First-principles data

detailed balance with unit sticking on r²SCAN+rVV10//rev-vdW-DF2 run on SiHI3* on tetragonal MoSi2(110) (Mo/Si termination) (remark: the same calculation in rev-vdW-DF2 missed its lab check on binding energies; some starts fell apart, so it may be short-lived) finished: log10 k_des (s⁻¹) at 200 °C = -13.6, log10 k_des (s⁻¹) at 300 °C = -8.2, log10 k_des (s⁻¹) at 400 °C = -4.4
HSE06 ΔSCF on r²SCAN geometries run on zinc-blende ZnSe [F-43m], vacancy of Se next to interstitial H, charge -1, atom: Se with 4 Zn at 2.43 to 2.86 Å, 3.7 Å from the defect (remark: such values missed their lab check, which had only other elements) finished: EB(Se 3d) − EB(Se 3d, perfect crystal) = -0.54 eV
HSE06 run on Ga DB backed by three N atoms near the interface of SiO2 with the polar faces of Al0.25Ga0.75N, 0.6 Å into the Al0.25Ga0.75N from interface 1, the metal face, (0001), of Al0.25Ga0.75N against SiO2, total charge 0, reaction: among the atoms of Ga• + H2O, a step that breaks Ga-O and O-H and forms Al-O, Ga-H, Ga-O and Ga-O (remark: one path at one site in one model; a more direct path may be much lower; an end point may not be fully relaxed; may include a change elsewhere in the stack; the end is hardly a minimum; the climb out of an intermediate well exceeds this barrier; more than one step, with one saddle converged; the products have a lower arrangement; not checked against measurements) finished: backward barrier = 0.03 eV
r²SCAN+rVV10 run on H-terminated Si(111), neutral N atom on Si's site, surface cell area 1.15 nm² (remark: this method missed its lab check) finished: ΔE_seg, L8 → L1 plus desorption of that site's H as ½ H2 (negative if favourable) = -1.00 eV
ωB97M-V/SMD//B3LYP-D4 with 12 explicit outer waters run on [Pb(C6H4O7)(H2O)]²⁻(aq), seesaw, singlet, ligand bound by 1 alcohol O and 2 carboxyl O; ligand, in any protonation state: citrate finished: intrinsic atomic orbital charge summed over the explicit outer waters = -0.72 e
r²SCAN with HSE06 band edges run on ceria (cerium(IV) oxide) [Fm-3m, no. 225], silver-on-cerium substitution, at the chemical-potential limit giving the lowest formation energy, Δμ(Ag) = 0 eV, Δμ(Ce) = -8.97 eV (elemental references) (remark: not checked against measurements) finished: defect formation energy at the valence band maximum (q = +4) = 0.30 eV, defect formation energy at the valence band maximum (q = +3) = 1.77 eV, defect formation energy at the valence band maximum (q = +2) = 2.60 eV, defect formation energy at the valence band maximum (q = +1) = 3.60 eV, defect formation energy at the valence band maximum (q = 0) = 4.85 eV, defect formation energy at the valence band maximum (q = -1) = 5.69 eV
HSE06 on r²SCAN geometries run on amorphous Ga-Zn oxide (Ga:Zn = 1:1), O atom (bonded to 2 Ga and 1 Zn; 3.23 Å from the defect) (the lower in coupling of 2 such) at an O vacancy with one H 2.4 Å away (charge -1; as H on metal; the missing O was bonded to 1 Ga and 2 Zn; the metals nearest to the vacant site are Ga at 1.4 Å, Zn at 1.6 Å, Zn at 1.7 Å, Ga at 3.3 Å and Ga at 3.4 Å) (remark: such values missed their lab check; a learned potential made the glass; metals trap two of the electrons) finished: ¹⁷O quadrupole coupling constant (C_Q) = 5.03 MHz
RPBE//r²SCAN+rVV10 run on bare m-HfO2(-111) surface, ligand transfer O* + MoF6 → O-MoF5* + F*, which hands F to a top Hf atom (originally bonded to 6 O), surface unit cell of 1.31 nm² (remark: not checked against measurements; a halogen has also taken the site of a surface O) finished: energy change of reaction from isolated reactants to product, best site found = -2.15 eV
r²SCAN+rVV10 run on Zr(NMe2)4 adsorbed on a free monolayer of WS2, adsorbed as the whole molecule, 0.72 per square nanometre finished: min. d(Zr–S), adsorbate Zr to surface S = 3.42 Å, largest adsorption-induced change in Zr-N bond length = 0.027 Å, largest adsorption-induced change in C-H bond length = 0.010 Å
r2SCAN run on amorphous In-Ga-Zn oxide (In:Ga:Zn = 4:1:1), O atom (neighbours Ga at 1.91 Å (which has 3 O), In at 2.20 Å (6 O), In at 2.22 Å (5 O), In at 2.31 Å (6 O); 2.61 Å from the defect) at an O vacancy with one H 3.5 Å away (charge -1; as H on metal; the missing O was bonded to 2 In and 1 Ga; the metals nearest to the vacant site are In at 1.7 Å, In at 1.8 Å, In at 2.1 Å, In at 3.0 Å and In at 3.6 Å) (remark: not checked against measurements; a learned potential made the glass; it may ionize in a larger cell; metals trap two of the electrons, and in HSE06 such forms are almost never as stable as charge +1; without the cell's charged background, about 0.2 eV higher per unit of positive charge; with the core hole its sign may differ) finished: O 1s XPS binding energy shift (initial-state approximation) referenced to the mean of all O sites in the defect-free film = 0.32 eV, initial-state oxygen 1s core-electron binding energy minus that of the same atom without the defect = 0.38 eV
PBEsol on HSE06 geometries run on zinc-blende GaP, vacancy-cadmium pair (V_P–Cd_Ga), charge +1, spin 1/2, about Cs symmetry, nucleus: Ga with 4 P at 2.36 to 2.39 Å, 3.68 Å from the atom with the most spin, mean of 2 alike, the higher in isotropic coupling's size of 2 such (remark: this charge is never the stable one) finished: ∫(ρ↑ − ρ↓) dV over the atom's Voronoi cell = 0.007 electrons
optB88-vdW on rev-vdW-DF2 geometries run on clean ruthenium (0001) surface, ordered monolayer of the sulfonic acid C6H6O3S (R-SO3H → RSO3* + ½ H2, R = phenyl), molecules packed at 4.54 per nm², 2 to a cell (remark: not checked against measurements) finished: grafting energy per molecule from the vapour onto the ungrafted surface (favourable when negative) = -2.34 eV